First-principles data

[r2SCAN+rVV10] monoclinic SiSeBr (#10): E_f = -0.6 eV per atom
[r2SCAN] cubic Na6VO5Br (#216): E_f = -2.0 eV per atom